DFT results

Ni2Cu4Al in R3m by PET-OMat-S (machine-learned potential) → elastic stiffness coefficient c<sub>44</sub> 52.39 GPa, isotropic Poisson ratio (VRH) 0.330, longitudinal acoustic velocity (polycrystalline average) 5.279 km s⁻¹, transverse elastic wave velocity in the polycrystal 2.656 km s⁻¹, Debye temperature (elastic) 388.7 K
Cd2PbSiAs4 in I-42m by PET-MAD-S 1.6 (machine-learned potential) → elastic stiffness coefficient c<sub>44</sub> 35.23 GPa, isotropic Poisson ratio (VRH) 0.308, longitudinal acoustic velocity (polycrystalline average) 3.901 km s⁻¹, transverse elastic wave velocity in the polycrystal 2.053 km s⁻¹, Debye temperature (elastic) 228.2 K
vanadium monocarbide in P-6m2 by PET-OMat-S (machine-learned potential) → elastic stiffness coefficient c<sub>44</sub> 124.6 GPa, isotropic Poisson ratio (VRH) 0.274, longitudinal acoustic velocity (polycrystalline average) 9.613 km s⁻¹, transverse elastic wave velocity in the polycrystal 5.363 km s⁻¹, Debye temperature (elastic) 848.6 K; vs measured: VC (Fm-3m): Poisson's ratio 0.22 (298 K)
Al<sub>4</sub>PtCaGe<sub>2</sub> in R-3m by PET-OMat-S (machine-learned potential) → elastic stiffness coefficient c<sub>44</sub> 34.86 GPa, isotropic Poisson ratio (VRH) 0.287, longitudinal acoustic velocity (polycrystalline average) 4.733 km s⁻¹, transverse elastic wave velocity in the polycrystal 2.587 km s⁻¹, Debye temperature (elastic) 315.0 K
CuNa<sub>2</sub>SbS<sub>4</sub> in I-42m by PET-MAD-S 1.6 (machine-learned potential) → elastic stiffness coefficient c<sub>44</sub> 2.46 GPa, isotropic Poisson ratio (VRH) 0.403
Pt<sub>5</sub>Mn<sub>3</sub> in P4/mmm by PET-OMat-S (machine-learned potential) (remark: not the ground state) → elastic stiffness coefficient c<sub>44</sub> 78.50 GPa, isotropic Poisson ratio (VRH) 0.321, longitudinal acoustic velocity (polycrystalline average) 3.949 km s⁻¹, transverse elastic wave velocity in the polycrystal 2.027 km s⁻¹, Debye temperature (elastic) 273.8 K
EuZnSbF in P4/nmm by SevenNet-0 (machine-learned potential) → elastic stiffness coefficient c<sub>44</sub> 13.01 GPa, isotropic Poisson ratio (VRH) 0.362, longitudinal acoustic velocity (polycrystalline average) 3.216 km s⁻¹, transverse elastic wave velocity in the polycrystal 1.494 km s⁻¹, Debye temperature (elastic) 180.1 K
ScTiRu in P-62m by PET-OMat-S (machine-learned potential) → elastic stiffness coefficient c<sub>44</sub> 38.68 GPa, isotropic Poisson ratio (VRH) 0.385, longitudinal acoustic velocity (polycrystalline average) 5.184 km s⁻¹, transverse elastic wave velocity in the polycrystal 2.246 km s⁻¹, Debye temperature (elastic) 288.2 K